Calculated properties

rutile (titanium dioxide), point defect Re_{Ti}, charge +3 | DFT-r2SCAN (remark: such values missed their lab check, which had only other elements) | initial-state Ti 2p core-level binding-energy shift relative to the perfect crystal, averaged over 2 atoms 3.1 Å from the defect center 0.04 eV | Ti 2p binding energy shift relative to defect-free bulk in the initial-state approximation (single atom 3.7 Å from the defect centre) -0.11 eV
tetragonal STO [I4/mcm], Hᵢ-V_{O} associate, charge +1, on the O site with 2 Ti at 1.96 Å and 4 Sr at 2.67 to 2.85 Å | DFT-r2SCAN (remark: such values missed their lab check, which had only other elements; the H fills the vacancy) | initial-state Ti 2p core-level binding-energy shift relative to the perfect crystal, averaged over 2 atoms 2.0 Å from the defect center -0.21 eV | initial-state Sr 3d core-level binding-energy shift relative to the perfect crystal, averaged over 2 atoms 2.7 Å from the defect center -0.03 eV | initial-state Sr 3d core-level binding-energy shift relative to the perfect crystal, averaged over 2 atoms 2.9 Å from the defect center -0.07 eV | Sr 3d binding energy shift relative to defect-free bulk in the initial-state approximation (single atom 4.8 Å from the defect centre) 0.08 eV